Computed values

Compound & Symmetry & Case & Theory & a [Å] & Lattice constant c [Å] & Doped-site bond distance d$_{avg}$, averaged over the 4 nearest neighbours [Å] & Change in average atomic volume [%] \\
\hline
rhombohedral GaAl$_{5}$N$_{6}$ & R3, #146 & magnesium replacing aluminum (MgAl) (site 3 of 3), substituted fraction x = 1/20 & PBE & 5.463 & 15.22 & 2.047 & 1.003 \\